## Pd5Ag2Au4 (P-1)
DFT (r2SCAN) results
Pd 4d electron count per atom (filled states): 9.4
centre of gravity of the occupied Pd 4d states with respect to the Fermi energy: -2.02 eV
Ag 4d electron count per atom (filled states): 9.8
centre of gravity of the occupied Ag 4d states with respect to the Fermi energy: -4.25 eV
Au 5d electron count per atom (filled states): 9.7
centre of gravity of the occupied Au 5d states with respect to the Fermi energy: -3.97 eV

## rhombohedral Ga2ScTlBr6 (R3)
r2SCAN+rVV10 results
Ga 4p electron count per atom (filled states): 0.9
Br 4p electron count per atom (filled states): 5.4
VBM-referenced center of mass of the occupied Br 4p partial DOS: -2.63 eV

## C12H19N5O2 (P-1)
r2SCAN+rVV10 results
N 2p electron count per atom (filled states): 3.2
VBM-referenced center of mass of the occupied N 2p partial DOS: -5.01 eV

## hexagonal InYCa (P63/mmc)
DFT (r2SCAN) results
Y 4d electron count per atom (filled states): 2.1
centre of gravity of the occupied Y 4d states with respect to the Fermi energy: -1.46 eV
In 5s electron count per atom (filled states): 1.3
centre of gravity of the occupied In 5s states with respect to the Fermi energy: -5.56 eV
In 5p electron count per atom (filled states): 3.1
centre of gravity of the occupied In 5p states with respect to the Fermi energy: -1.47 eV

## monoclinic Bi4ZrScY2 (P2/m)
r2SCAN+rVV10 results
Y 4d electron count per atom (filled states): 2.0
Sc 3d electron count per atom (filled states): 1.8
centre of gravity of the occupied Sc 3d states with respect to the Fermi energy: -2.39 eV
Zr 4d electron count per atom (filled states): 2.9
centre of gravity of the occupied Zr 4d states with respect to the Fermi energy: -2.62 eV
Bi 6s electron count per atom (filled states): 1.6

## triclinic C6H10O3 (P-1)
r2SCAN+rVV10 results
C 2p electron count per atom (filled states): 2.7
VBM-referenced center of mass of the occupied C 2p partial DOS: -5.27 eV
H 1s electron count per atom (filled states): 0.6
VBM-referenced center of mass of the occupied H 1s partial DOS: -5.95 eV
O 2p electron count per atom (filled states): 4.8
VBM-referenced center of mass of the occupied O 2p partial DOS: -4.50 eV

## monoclinic PaCaCs2Se4 (P2/m)
r2SCAN+rVV10 results
Cs 5p electron count per atom (filled states): 6.0
VBM-referenced center of mass of the occupied Cs 5p partial DOS: -9.64 eV
Pa 6d electron count per atom (filled states): 2.4
Pa 5f electron count per atom (filled states): 1.8
VBM-referenced center of mass of the occupied Pa 5f partial DOS: -0.96 eV
Se 4p electron count per atom (filled states): 4.9

## trigonal Bi6PtPd2 (P-31m)
r2SCAN+rVV10 results
Bi 6p electron count per atom (filled states): 3.1
centre of gravity of the occupied Bi 6p states with respect to the Fermi energy: -2.87 eV

## ZrZnGe (Pnma)
DFT (r2SCAN) results
Zr 4d electron count per atom (filled states): 3.4
centre of gravity of the occupied Zr 4d states with respect to the Fermi energy: -2.40 eV
Zn 3d electron count per atom (filled states): 9.9
centre of gravity of the occupied Zn 3d states with respect to the Fermi energy: -8.16 eV
Ge 4s electron count per atom (filled states): 1.4
centre of gravity of the occupied Ge 4s states with respect to the Fermi energy: -9.80 eV

## hexagonal MnCr3Nb2 (P63/mmc)
DFT (r2SCAN) results
Nb 4d electron count per atom (filled states): 4.2
centre of gravity of the occupied Nb 4d states with respect to the Fermi energy: -2.18 eV
Cr 3d electron count per atom (filled states): 5.2
centre of gravity of the occupied Cr 3d states with respect to the Fermi energy: -1.97 eV
Mn 3d electron count per atom (filled states): 5.7
centre of gravity of the occupied Mn 3d states with respect to the Fermi energy: -2.39 eV

## tetragonal AgRb5PoO2 (P4/mmm)
r2SCAN+rVV10 results
Rb 4p electron count per atom (filled states): 6.0
VBM-referenced center of mass of the occupied Rb 4p partial DOS: -11.23 eV
Ag 4d electron count per atom (filled states): 9.6
VBM-referenced center of mass of the occupied Ag 4d partial DOS: -3.68 eV
Po 6p electron count per atom (filled states): 5.3
VBM-referenced center of mass of the occupied Po 6p partial DOS: -0.93 eV

## Mn2Te2Se (R-3m)
r2SCAN+rVV10 results
Mn 3d electron count per atom (filled states): 5.4
centre of gravity of the occupied Mn 3d states with respect to the Fermi energy: -3.63 eV
Te 5s electron count per atom (filled states): 1.9
centre of gravity of the occupied Te 5s states with respect to the Fermi energy: -11.24 eV
Te 5p electron count per atom (filled states): 4.5
centre of gravity of the occupied Te 5p states with respect to the Fermi energy: -2.72 eV

## trigonal YCrP2O8 (P-3m1)
r2SCAN+U results
Y 4d electron count per atom (filled states): 1.0
VBM-referenced center of mass of the occupied Y 4d partial DOS: -3.47 eV
Cr 3d electron count per atom (filled states): 4.0
VBM-referenced center of mass of the occupied Cr 3d partial DOS: -2.31 eV
P 3p electron count per atom (filled states): 1.0
VBM-referenced center of mass of the occupied P 3p partial DOS: -5.55 eV

## double perovskite Ba2YBiO6 (Fm-3m)
DFT (r2SCAN) results
Bi 6p electron count per atom (filled states): 1.1
VBM-referenced center of mass of the occupied Bi 6p partial DOS: -3.60 eV
O 2p electron count per atom (filled states): 5.1
VBM-referenced center of mass of the occupied O 2p partial DOS: -1.43 eV

## LiVSeS (P63mc)
DFT (r2SCAN) results
V 3d electron count per atom (filled states): 3.8
VBM-referenced center of mass of the occupied V 3d partial DOS: -2.00 eV
Se 4p electron count per atom (filled states): 4.7
VBM-referenced center of mass of the occupied Se 4p partial DOS: -3.42 eV
S 3p electron count per atom (filled states): 4.8
VBM-referenced center of mass of the occupied S 3p partial DOS: -3.78 eV

## La6Ag2In (Immm)
DFT (r2SCAN) results
In 5s electron count per atom (filled states): 1.2
centre of gravity of the occupied In 5s states with respect to the Fermi energy: -5.40 eV
In 5p electron count per atom (filled states): 2.2
centre of gravity of the occupied In 5p states with respect to the Fermi energy: -1.40 eV